First-principles data

PBEsol predicts that Sc4Pt3Zn (P4/mmm) has a calculated band gap of 0.00 eV.
BLYP predicts that Ag3CuBr8 (R-3m) (at 4 GPa) has a calculated band gap of 0.00 eV.
DD-RSH-CAM gives C6N4 (Pm-3m) a calculated band gap of 5.59 eV.
TASK predicts that ordered Hf1.5Zr0.5Ni2GaSb (C2) (+2.4% uniaxial strain along [001]) has a calculated band gap of 0.65 eV.
N12 gives LiBa2CuSb2 (P-6m2) a calculated band gap of 0.17 eV.
HSE06+D3 gives C20H14S2 (P21/c) (at 3 GPa) a calculated band gap of 1.48 eV.
Experimentally, SnS2 (P-3m1) has a band gap of 2.2 eV (n-type). evGW@r2SCAN predicts that SnS2 (P-6m2) has a calculated band gap of 1.47 eV.
TASK predicts that CdGePSb (I212121) (on the lattice of CdGePAs) has a calculated band gap of 1.05 eV.
r2SCAN predicts that Cr4AlN3 (P63/mmc) has a calculated band gap of 0.00 eV.
In experiments on Se (P3121), the band gap is 1.8 eV (grey (trigonal)). HSE06+D3 gives t-Se a calculated band gap of 2.10 eV.
Measurements on KTa0.5Nb0.5O3 (alloy) find a band gap of 3.6 eV. LDA gives ordered KTa0.5Nb0.5O3 (Cm) (remark: doubtful) a calculated band gap of 1.91 eV.
evGW0@PBEsol predicts that Rb2CdGeTe4 (I-42m) (on the lattice of Cs2CdGeTe4) has a calculated band gap of 2.15 eV.
HSEsol predicts that SrCuIn3 (I4mm) has a calculated band gap of 0.00 eV.
TPSS predicts that BaBiSeS (R3m) has a calculated band gap of 0.00 eV.
r2SCAN+D3(BJ)-ATM predicts that C12H16CdN2O8 (C2/m) (at 1.5 GPa) has a calculated band gap of 3.57 eV.
r2SCAN predicts that La2Pt3Hg3 (Amm2) (-1.6% biaxial strain in the (001) plane) has a calculated band gap of 0.00 eV.
HSE06 gives PdIn5 (P4/mmm) a calculated band gap of 0.00 eV.
DD-PBE0 gives NaCdF3 (R3c) a calculated band gap of 8.33 eV.
PBEsol predicts that ordered SrMgZn0.5Hg1.5Si2 (Pm) has a calculated band gap of 0.00 eV.
r2SCAN+SOC predicts that Nb3AlN (Cmcm) (on the lattice of Nb3GaN) has a calculated band gap of 0.00 eV.
HSE06 gives Bi2LaInO6 (R3) a calculated band gap of 4.20 eV.
PBEsol predicts that Hf2Ir2CoNiAl2 (P-4m2) (+1% uniaxial strain along [100]) has a calculated band gap of 0.00 eV.
rVV10 predicts that C7H8S (P21) (at 4 GPa) has a calculated band gap of 3.20 eV.
HISS gives CrSnS2 (R-3m) (spins parallel) a calculated band gap of 0.00 eV.